First-principles data

DD-RSH-CAM predicts that platinum replacing tantalum (Pt_Ta) in B-Ta2O5 (C2/c) (remark: further charges may be stable) has a transition level above valence band (+2/+1) of 1.54 eV, a transition level below conduction band (+2/+1) of 4.17 eV, a transition level above valence band (+1/0) of 1.76 eV, a transition level below conduction band (+1/0) of 3.95 eV, a transition level above valence band (0/-1) of 2.32 eV and a transition level below conduction band (0/-1) of 3.39 eV.
r2SCAN+rVV10 predicts that CO2(101) surface (P42/mnm) (O-terminated, with C beneath, from the bulk band edges) has an electron affinity of 1.82 eV.
hybrid DFT (HSE06) gives a hydrogen interstitial defect (H_i) in MgGa2GeN4 (I-42m) a transition level above valence band (+1/-1) of 3.05 eV and a transition level below conduction band (+1/-1) of 0.38 eV.
hybrid DFT (HSE06) gives the random-alloy phase of Hf0.619Mo0.381S2 (P-3m1) a calculated band gap of 0.29 eV.
DD-RSH-CAM gives thallium replacing lead (Tl_Pb) in Pb6B10O21 (P-1) (site 2i at 0.34 0.14 0.7) a transition level above valence band (+1/-1) of 2.12 eV and a transition level below conduction band (+1/-1) of 3.40 eV.
r2SCAN with HSE06 band edges gives nitrogen replacing oxygen (N_O) in Mg3Nb2O8 (Cmce) (site 8f at 0 0.0 0.24) a unpaired electrons (charge +1) of 2, a unpaired electrons (charge 0) of 1 and a unpaired electrons (charge -1) of 0.00.
DFT (r2SCAN) gives the Mn–Nb exchange defect in NbMnGe (P-62m) (charge: 0) an energy to exchange two nearby atoms of 1.13 eV.
r2SCAN+rVV10 with HSE06 band edges predicts that a vacancy on the aluminum sublattice (V_Al) in CaAl2Te4 (P4/nbm) (site 2d at 0.75 0.25 0.5) (remark: further charges may be stable) has a unpaired electrons (charge +1) of 0.00, a unpaired electrons (charge -1) of 0.00, a unpaired electrons (charge -2) of 1 and a unpaired electrons (charge -3) of 0.00.
DFT (r2SCAN) predicts that LuCu2(001) surface (Imma) (Lu-terminated, with 2 Cu beneath) has a surface energy of 1.67 J/m².
DFT (r2SCAN) predicts that SrCaZnIn(100) surface (F-43m) (ZnIn-terminated, with SrCa beneath) has a work function of 4.08 eV.
r2SCAN with HSE06 band edges predicts that lithium replacing magnesium (Li_Mg) in CaMg2As2 (P-3m1) (in the growth that favours it most) has a formation energy with Fermi level at valence band top (charge 0) of 0.64 eV and a formation energy with Fermi level at valence band top (charge -1) of 0.67 eV.
hybrid DFT (HSE06) gives sulfur replacing nitrogen (S_N) in WN2 (Fd-3m) (remark: further charges may be stable) a transition level above valence band (+1/0) of 1.38 eV and a transition level below conduction band (+1/0) of 0.00 eV.